Q: What does PBE+D3(BJ) give for monoclinic TiCl4 (#13) (-1.6% biaxial strain in the (001) plane)?
A: The largest Cl–ligand distance in the first coordination shell is 2.563 Å and the strain along the (001) plane normal is 1.185 %.

Task: estimate the DFT (PBEsol) result for Cs2Pb2Cl3Br3 (Pmmm) (+1.6% uniaxial strain along [010]).
Answer: largest Cl–ligand distance in the first coordination shell 2.790 Å and average transverse strain -0.170 %

Q: What does r2SCAN+D3(BJ) give for orthorhombic VOCl (#59) (-2.4% biaxial strain in the (001) plane)?
A: The largest Cl–ligand distance in the first coordination shell is 2.356 Å and the strain along the (001) plane normal is 2.502 %.

Q: What does PBE+D3(BJ) give for monoclinic CaMgCl4 (#12) (+2% uniaxial strain along [010])?
A: The largest Cl–ligand distance in the first coordination shell is 2.731 Å and the average transverse strain is -0.566 %.

Q: What does DFT (PBEsol) give for orthorhombic CsSrCl3 (#63) (-0.75% biaxial strain in the (100) plane)?
A: The largest Cl–ligand distance in the first coordination shell is 2.891 Å and the strain along the (100) plane normal is 0.513 %.

Q: What does r2SCAN meta-GGA give for monoclinic ordered CaBr1.5Cl0.5 (#6) (+2.4% uniaxial strain along [001])?
A: The largest Cl–ligand distance in the first coordination shell is 2.778 Å and the average transverse strain is -0.989 %.

Task: estimate the DFT (PBEsol) result for monoclinic In4N3Cl3 (#8) (+1% biaxial strain in the (001) plane).
Answer: largest Cl–ligand distance in the first coordination shell 2.807 Å and strain along the (001) plane normal -1.218 %

Q: What does PBE+D3(BJ) give for triclinic ordered Hf0.5Zr0.5Cl4 (#2)?
A: The largest Cl–ligand distance in the first coordination shell is 2.681 Å.

Task: estimate the rev-vdW-DF2 result for monoclinic FeNiCl4 (#12) (+1.6% uniaxial strain along [010]).
Answer: largest Cl–ligand distance in the first coordination shell 2.457 Å and average transverse strain -0.430 %

Task: estimate the DFT (PBEsol) result for perite (PbBiO2Cl).
Answer: largest Cl–ligand distance in the first coordination shell 3.668 Å

Task: estimate the PBE+D3(BJ) result for triclinic YTaBr7Cl (#1) (+2.4% biaxial strain in the (100) plane).
Answer: largest Cl–ligand distance in the first coordination shell 2.402 Å and strain along the (100) plane normal -1.492 %

Q: What does DFT (PBEsol) give for Cs5Cl3Br2 (Cmmm) (-1% uniaxial strain along [010])?
A: The largest Cl–ligand distance in the first coordination shell is 3.608 Å and the average transverse strain is 0.282 %.

Q: What does PBE+D3(BJ) give for monoclinic CuAlCl2Br2 (#8) (+1% uniaxial strain along [010])?
A: The largest Cl–ligand distance in the first coordination shell is 2.382 Å and the average transverse strain is -0.248 %.

Task: estimate the DFT (PBE) result for orthorhombic CaCl2 (Pnnm) (-2.4% biaxial strain in the (010) plane).
Answer: largest Cl–ligand distance in the first coordination shell 2.778 Å and strain along the (010) plane normal 2.567 %

Q: What does PBE+D3(BJ) give for Zr2Br5Cl3 (P1)?
A: The largest Cl–ligand distance in the first coordination shell is 2.680 Å.